- dried non-crystalline SiO2 with strained, surface-exposed Si and free OH at an areal density of 1.4 nm⁻², C atom (bonded to 2 H, C and S) of intact adsorbed EtSH, adsorbed at an areal density of 0.69/nm²: HSE06 ΔSCF on r2SCAN+rVV10 geometries (remark: not checked against measurements; one small patch, and a learned potential made the glass; the surface is metastable, as it has a lower form; at best metastable, as a reacted form is lower) core-level C 1s binding-energy shift (relative to C bonded to 2 H, C and S in gaseous EtSH) 0.85 eV